Calculated properties

With r2SCAN ΔSCF on r2SCAN+rVV10 geometries, we obtain for a surface Hf atom (bonded to 5 O and N, and to Cl of the adsorbate; 1.2 Å below the adsorbate-free surface's top heavy atom) beside reacted HCl (split into Cl (on Hf) and H (on O)) on aminated m-HfO2(001) surface with bridging NH2 and bridging OH coverages of 3.8 and 3.8 nm⁻², respectively (surface coverage 0.95 nm⁻²) (remark: its lab check passed, but had no case like this; the surface is metastable, as it has a lower form; other products may be lower; less sure for a transition metal in a compound) an EB(Hf 4f7/2) − EB(substrate Hf 4f7/2) of 0.19 eV, an initial-state part of BE(Hf 4f7/2) − BE(substrate Hf 4f7/2) of 0.08 eV and a ΔBE_final(Hf 4f7/2) vs. substrate peak of 0.11 eV.